PBEsol gives Sc2InN3 (space group Immm) (+2.4% biaxial strain in the (001) plane, other dimensions held) a low-frequency dielectric constant of 59.9. PBE gives a sheet of GeBrI (+1% biaxial strain in its plane) (remark: doubtful) an ionization potential of 6.34 eV. SevenNet-l3i5 (machine-learned potential) predicts that monoclinic PtNi3SiGe3 (space group Pm) has a wavenumber of the lowest-lying optical phonon at the Brillouin zone centre (negative if imaginary) of 85.75 cm^-1. vdW-DF gives hexagonal NaAuTe (space group P63/mmc) (+1% uniaxial strain along [0001], other dimensions held) a wavenumber of the lowest-lying optical phonon at the Brillouin zone centre (negative if imaginary) of -41.42 cm^-1.